Computed values

Compound  Case  Theory  Remark  Energy required for desorption of the etch product [eV]
(111) BaF2 surface  reaction Ba(Me2amd)2* → Ba vacancy + Ba(Me2amd)2(g) (Me2amd = N,N'-dimethylacetamidinate) at a top Ba atom (originally bonded to 7 F), 1.48 nm² surface cell  r²SCAN+rVV10  not checked against measurements  4.91
fluorinated m-HfO2(-111) with 18.3 F/nm²  reaction Hf(CF3COO)* + 3 F* → Hf vacancy + HfF3(CF3COO)(g) at a top Hf atom (originally bonded to 6 F; already out on the surface, 6.3 Å from its lattice site), with surface reconstruction, 1.31 nm² surface cell  ωB97M-V//r²SCAN+rVV10  not checked against measurements; the surface has many rebuilt forms, and lower ones may exist; the surface is metastable, as it has a lower form  3.23
CoCl2(10-14) plus one CoCl2 unit  reaction Co(HCOO)* + Cl* → CoCl(HCOO)(g) at the added Co atom (originally bonded to 4 Cl), 1.49 nm² surface cell  RPBE//r²SCAN+rVV10  not checked against measurements; its electronic state is in doubt  0.63
bare β-Ga2O3(010)  reaction GaCl3(PEt3)2* + 3 H* (on O) → Ga vacancy holding 3 H + GaCl3(PEt3)2(g) at a top Ga atom (originally bonded to 3 O), 1.37 nm² cell  HSE06-D3(BJ)//r²SCAN+rVV10  not checked against measurements; a state may be metastable; crowded by its periodic images; the surface is metastable, as it has a lower form  3.22
(10-10) LaCl3 surface  reaction La(NH2)2* + Cl* → La vacancy + LaCl(NH2)2(g) at a top La atom (originally bonded to 8 Cl), 1.96 nm² surface cell  ωB97M-V//r²SCAN+rVV10  not checked against measurements  5.72
Ni(111) with an adatom  reaction Ni(CO)4* → Ni(CO)4(g) at the added Ni atom (originally bonded to 3 Ni), 1.30 nm² surface cell  r²SCAN+rVV10  not checked against measurements; a state may be metastable  3.02
(100) ScF3 at the fivefold site  reaction Sc(tfac)2* + F* → Sc vacancy + ScF(tfac)2(g) (tfac = trifluoroacetylacetonate) at a top Sc atom (originally bonded to 5 F), 1.62 nm² surface cell  r²SCAN+rVV10  not checked against measurements; a state may be metastable; includes a rearrangement of the surface; the vacancy's form may be peculiar to r2SCAN+rVV10  4.82
(110) CuCl surface  reaction Cu(acac)* → Cu vacancy + Cu(acac)(g) at a top Cu atom (originally bonded to 3 Cl), 1.60 nm² surface cell  r²SCAN+rVV10  not checked against measurements; the whole slab distorted, so it may not be the real surface  2.47
(001) SnF4 surface  reaction Sn(C2H5)3* + F* → Sn vacancy + SnF(C2H5)3(g) at a top Sn atom (originally bonded to 6 F), 1.65 nm² surface cell  rev-vdW-DF2//r²SCAN+rVV10  not checked against measurements; a state may be metastable  2.26
fluorinated (0001)-oriented alpha-phase Al2O3, fluorine areal density 10.2×10¹⁴ cm⁻²  reaction Al(acnac)* + 2 F* → Al vacancy + AlF2(acnac)(g) (acnac = 4-iminopent-2-en-2-olate) at a top Al atom (originally bonded to 3 F and 3 O), with surface reconstruction, 1.37 nm² surface cell  ωB97M-V//r²SCAN+rVV10  not checked against measurements; the surface has many rebuilt forms, and lower ones may exist  5.56
β-ZrF4(100) with one added ZrF4 unit  reaction Zr(tfac)4* → Zr(tfac)4(g) (tfac = trifluoroacetylacetonate) at the added Zr atom (originally bonded to 6 F), 1.54 nm² surface cell  r²SCAN+rVV10  not checked against measurements; a state may be metastable; crowded by its periodic images  2.18
fluorinated (110) surface of rutile SnO2 bearing 9.3 F atoms per nm²  reaction Sn(OiPr)4* → Sn vacancy + Sn(OiPr)4(g) at a top Sn atom (originally bonded to 5 O and 1 F), 1.29 nm² surface cell  r²SCAN+rVV10  not checked against measurements; a state may be metastable; crowded by its periodic images; sensitive to the slab's thickness  3.20
HfF4(-111)  reaction Hf(OCH3)2* + 2 F* → Hf vacancy + HfF2(OCH3)2(g) at a top Hf atom (originally bonded to 6 F), 1.78 nm² cell  RPBE//r²SCAN+rVV10  not checked against measurements; a state may be metastable  1.18
(111) SrF2 surface  reaction Sr(OCH3)2* → Sr vacancy + Sr(OCH3)2(g) at a top Sr atom (originally bonded to 7 F), 1.29 nm² surface cell  r²SCAN+rVV10  not checked against measurements  6.44
LiF(100)  reaction Li(THF)* + F* → Li vacancy + LiF(THF)(g) at a top Li atom (originally bonded to 5 F), 1.18 nm² cell  ωB97M-V//r²SCAN+rVV10  not checked against measurements  3.72
(110) NiF2 surface  reaction Ni(NMe2)* + F* → Ni vacancy + NiF(NMe2)(g) at a top Ni atom (originally bonded to 5 F), 1.20 nm² surface cell  RPBE//r²SCAN+rVV10  not checked against measurements  1.21
glassy AlF3  reaction Al(TMEDA)* + 3 F* → Al vacancy + AlF3(TMEDA)(g) (TMEDA = tetramethylethylenediamine) at a top Al atom (originally bonded to 5 F), 1.39 nm² surface cell  rev-vdW-DF2//r²SCAN+rVV10  not checked against measurements; a state may be metastable; one site of one small amorphous model  3.58
(10-14) FeCl2 surface  reaction Fe(TMEDA)* + 2 Cl* → Fe vacancy + FeCl2(TMEDA)(g) (TMEDA = tetramethylethylenediamine) at a top Fe atom (originally bonded to 5 Cl), 1.50 nm² surface cell  r²SCAN+rVV10  not checked against measurements; includes a rearrangement of the surface; the vacancy's form may be peculiar to r2SCAN+rVV10  1.74
(111) CdF2 surface  reaction Cd(acac)2* → Cd vacancy + Cd(acac)2(g) at a top Cd atom (originally bonded to 7 F), 1.50 nm² surface cell  HSE06-D3(BJ)//r²SCAN+rVV10  not checked against measurements  3.40
GaF3(01-12) plus one GaF3 unit  reaction Ga(NH3)2* + 3 F* → GaF3(NH3)2(g) at the added Ga atom (originally bonded to 6 F), 2.01 nm² surface cell  RPBE//r²SCAN+rVV10  not checked against measurements; a state may be metastable  1.60
ZnF2(101)  reaction Zn(hfac)* + F* → Zn vacancy + ZnF(hfac)(g) at a top Zn atom (originally bonded to 5 F), 1.32 nm² cell  RPBE//r²SCAN+rVV10  not checked against measurements  1.34
NiCl2(10-14)  reaction Ni(CH3COO)2* → Ni vacancy + Ni(CH3COO)2(g) at a top Ni atom (originally bonded to 5 Cl), 1.44 nm² cell  ωB97M-V//r²SCAN+rVV10  not checked against measurements; a structure isn't fully relaxed; another spin state is close in energy  3.38
(100) HfF4 surface  reaction Hf(N2H4)* + 4 F* → Hf vacancy + HfF4(N2H4)(g) at a top Hf atom (originally bonded to 6 F), 1.52 nm² surface cell  r²SCAN+rVV10  not checked against measurements  4.57
(0001) LaF3 surface  reaction La(OiPr)3* → La vacancy + La(OiPr)3(g) at a top La atom (originally bonded to 9 F), 1.33 nm² surface cell  rev-vdW-DF2//r²SCAN+rVV10  not checked against measurements  5.91
bare rutile GeO2(110)  reaction Ge(HCOO)4* + 4 H* (on O) → Ge vacancy holding 4 H + Ge(HCOO)4(g) at a top Ge atom (originally bonded to 5 O), 1.43 nm² cell  r²SCAN+rVV10  not checked against measurements; a state may be metastable; sensitive to the slab's thickness  2.76
(10-14) MnCl2 surface  reaction Mn(HCOO)* + Cl* → Mn vacancy + MnCl(HCOO)(g) at a top Mn atom (originally bonded to 5 Cl), 1.58 nm² surface cell  rev-vdW-DF2//r²SCAN+rVV10  not checked against measurements  2.38
fluorinated anatase TiO2(101) at 10.3 F/nm²  reaction TiH2* + 2 F* → Ti vacancy + TiH2F2(g) at a top Ti atom (originally bonded to 4 O and 2 F), 1.16 nm² surface cell  r²SCAN+rVV10  not checked against measurements; a state may be metastable  4.32
bare CoO(100)  reaction CoCl2(CO)* + 2 H* (on O) → Co vacancy holding 2 H + CoCl2(CO)(g) at a top Co atom (originally bonded to 5 O), 1.42 nm² cell  r²SCAN+rVV10  not checked against measurements; a state may be metastable; a structure isn't fully relaxed; another spin state is close in energy; its electronic state is in doubt  3.46
β-PbF2(111) slab  reaction PbCl* + F* → Pb vacancy + PbFCl(g) at a top Pb atom (originally bonded to 7 F), 1.35 nm² surface cell  ωB97M-V//r²SCAN+rVV10  not checked against measurements; may include a rearrangement of the surface; the vacancy's form may be peculiar to r2SCAN+rVV10  2.92
α-phase PdCl2(110)  reaction Pd(acac)2* → Pd vacancy + Pd(acac)2(g) at a top Pd atom (originally bonded to 4 Cl), 1.55 nm² surface cell  rev-vdW-DF2//r²SCAN+rVV10  not checked against measurements; a state may be metastable  2.05
glassy HfOF2  reaction HfH2* + 2 F* → Hf vacancy + HfH2F2(g) at a top Hf atom (originally bonded to 6 F), 1.39 nm² surface cell  ωB97M-V//r²SCAN+rVV10  not checked against measurements; one site of one small amorphous model  3.05
MgF2(110)  reaction Mg(CF3COO)2* → Mg vacancy + Mg(CF3COO)2(g) at a top Mg atom (originally bonded to 5 F), 1.58 nm² cell  RPBE//r²SCAN+rVV10  not checked against measurements; a state may be metastable  2.99